First-principles data

[r2SCAN on HSE06 geometries] diamond (C), As_C–Cᵢ center, charge +2, spin 1/2, about Cs symmetry, nucleus: C with 3 C at 1.31 to 1.40 Å, part of the defect, 1.31 Å from the atom with the most spin (remark: in a test radical the isotropic part was over 25% off the all-electron value): isotropic ¹³C hyperfine coupling a = -25.5 MHz, axial ¹³C hyperfine coupling b (A∥ = a + 2b) = -3.92 MHz
[DD-PBE0 on HSE06 geometries] 4H-SiC, Mg_Si–Si_C center, 4H polytype, charge +1, spin 1/2, on the hexagonal site of Si and the quasi-cubic site of C, about Cs symmetry, nucleus: C with 4 Si at 1.88 to 1.90 Å, 3.24 Å from the atom with the most spin, mean of 2 alike (remark: this charge is never the stable one): isotropic ¹³C hyperfine coupling a = 20.7 MHz, axial ¹³C hyperfine coupling b (A∥ = a + 2b) = 6.27 MHz, net spin on the atom (in its Voronoi cell) = 0.060 electrons